Formula & Functional & Remark & Energy of adsorption (negative = exothermic) [eV] & Energy of formation from CH4(g) and H2(g) [eV] \\
\hline
cyclo[CH2CH2CH2CH2CH2CH2CH2CH2](ads) on Ir(100) & optB88-vdW//rev-vdW-DF2 & the same calculation in rev-vdW-DF2 missed its lab check & -0.97 & 4.49 \\